DFT results

With r²SCAN, we obtain for orthorhombic Sn2Zn3O5 (space group No. 44) a hole mass (harmonic mean over directions) of 1.028 m_e.
With PBEsol, we obtain for Cu3In2AlO6 (space group C2/m) a shortest distance from In to its first shell of neighbours of 2.154 Å and a longest distance from In to its first shell of neighbours of 2.177 Å.
Calculations on tetragonal YAu4Al8 (space group No. 139) with LDA (remark: doubtful: it includes the strain energy of another functional's geometry) yield a formation energy of -0.37 eV/atom.
With MACE-MPA-0 (machine-learned potential), we obtain for rhombohedral ordered In0.5Al0.5ScSe3 (space group No. 146) an elastic constant C44 of 21.94 GPa, a Poisson's ratio (Hill average) of 0.332, a longitudinal speed of sound in a polycrystal of 4.323 km/s, a transverse speed of sound in a polycrystal of 2.169 km/s and an elastic Debye temperature of 251.0 K.